Q: What does r2SCAN+rVV10+SOC give for a substitutional As impurity at the P site (As_{P}) in tetragonal In2Ni8P [P4/mmm] (sublattice concentration 1/4)?
A: The substitutional energy is 1.16 eV.

Q: What does r2SCAN+D3(BJ) give for a substitutional Te impurity at the S site (Te_{S}) in rhombohedral MgBaS2O8 [R-3] (sublattice concentration 1/8)?
A: The substitutional energy is 4.12 eV.

Task: estimate the HSE06 result for a substitutional Cl impurity at the S site (Cl_{S}) (next to 3 Cr and 1 Mg) in rhombohedral Cr3InMg2S8 [R-3m] (sublattice concentration 1/16) (remark: not the ground state; doubtful: it includes the strain energy of another functional's geometry).
Answer: substitutional energy 0.33 eV

Task: estimate the r2SCAN result for a substitutional Ga impurity at the Al site (Ga_{Al}) in cubic AlWNb6 [Pm-3] (sublattice concentration 1/4).
Answer: substitutional energy -0.09 eV

Task: estimate the PBEsol result for a substitutional Ni impurity at the Pt site (Ni_{Pt}) in L12-ordered PtFe3 (sublattice concentration 1/8).
Answer: substitutional energy 0.53 eV

Task: estimate the SevenNet-0 (machine-learned potential) result for Cd substituting for Mg in MgHfZn2 [Fm-3m] (1 in 8).
Answer: substitutional energy 0.33 eV

Task: estimate the PBEsol result for Sn substituting for As (next to 3 As, 2 Mo and 1 V) in VMoAs4 [Cm] (1 in 24).
Answer: substitutional energy 0.77 eV

Q: What does BEEF-vdW give for a substitutional Bi impurity at the Sn site (Bi_{Sn}) (next to 6 Ag and 6 Sn) in trigonal Sn3Ag5Pd4 [P3m1] (sublattice concentration 1/12) (remark: doubtful: it includes the strain energy of another functional's geometry)?
A: The substitutional energy is 0.24 eV.

Task: estimate the r2SCAN result for Cd substituting for Ga (9-fold site) in YPd6Ga4 [P-6m2] (1 in 12).
Answer: substitutional energy 1.43 eV

Q: What does PBEsol give for a substitutional Ta impurity at the Y site (Ta_{Y}) in monoclinic Al3Y2Si2 [C2/m] (sublattice concentration 1/8)?
A: The substitutional energy is 1.96 eV.

Task: estimate the OFR2 result for Ag substituting for Au (3-fold site) in Sr3Au4Al2 [C2/m] (1 in 12) (remark: doubtful: it includes the strain energy of another functional's geometry).
Answer: substitutional energy 1.00 eV

Task: estimate the PET-OMAD-S (machine-learned potential) result for a substitutional Ca impurity at the Ba site (Ca_{Ba}) (next to 6 Au and 12 Pt) in orthorhombic Au5Pt5Ba2 [Pmmm] (sublattice concentration 1/4).
Answer: substitutional energy 0.02 eV

Q: What does MACE-MPA-0 (machine-learned potential) give for a substitutional S impurity at the As site (S_{As}) in tetragonal Ca2Ba2As2O [I4/mmm] (sublattice concentration 1/10)?
A: The substitutional energy is -0.92 eV.

Q: What does r2SCAN give for a substitutional Ga impurity at the Si site (Ga_{Si}) (next to 6 Co, 1 Fe and 6 Si) in rhombohedral Co3FeSi4 [R3] (sublattice concentration 1/16)?
A: The substitutional energy is 0.36 eV.

Q: What does PBEsol give for a substitutional Pb impurity at the Ge site (Pb_{Ge}) (next to 3 S and 3 Te) in trigonal SnGe2STe2 [P3m1] (sublattice concentration 1/8)?
A: The substitutional energy is -0.38 eV.

Q: What does r2SCAN+SOC give for Sb substituting for Ge (site 1 of 3) in Ge3Si [Pmma] (1 in 24) (remark: doubtful)?
A: The substitutional energy is 1.06 eV.

Q: What does LDA give for a substitutional In impurity at the Mo site (In_{Mo}) (next to 6 S) in trigonal MoTiS3Te [P3m1] (sublattice concentration 1/6) (remark: doubtful: it includes the strain energy of another functional's geometry)?
A: The substitutional energy is 3.96 eV.

Q: What does LAK give for a substitutional Al impurity at the Ta site (Al_{Ta}) in ferroelectric lithium metatantalate [R3c] (sublattice concentration 1/8) (remark: doubtful: it includes the strain energy of another functional's geometry)?
A: The substitutional energy is 5.81 eV.

Q: What does PBEsol give for Ge substituting for As (site 3 of 3) in In8P4As3Sb [P3m1] (1 in 9)?
A: The substitutional energy is 1.01 eV.

Task: estimate the r2SCAN result for a substitutional Ga impurity at the Al site (Ga_{Al}) in tetragonal Al2Ir3Mn [P4/mmm] (sublattice concentration 1/8).
Answer: substitutional energy 1.18 eV

Task: estimate the MACE-MPA-0+D3(BJ) (machine-learned potential) result for a substitutional I impurity at the Br site (I_{Br}) in orthorhombic InBa3Se4Br [Fmmm] (sublattice concentration 1/4).
Answer: substitutional energy 0.77 eV

Task: estimate the OFR2 result for a substitutional H impurity at the O site (H_{O}) in orthorhombic Ba3SiO [Imma] (sublattice concentration 1/6) (remark: doubtful: it includes the strain energy of another functional's geometry).
Answer: substitutional energy 5.06 eV

Task: estimate the PBEsol result for a substitutional Pb impurity at the Sc site (Pb_{Sc}) in trigonal GaInScN3 [P-3m1] (sublattice concentration 1/8).
Answer: substitutional energy 7.07 eV

Q: What does PBEsol give for a substitutional Cs impurity at the K site (Cs_{K}) in cubic PtK2 [Fm-3m] (sublattice concentration 1/16)?
A: The substitutional energy is -0.19 eV.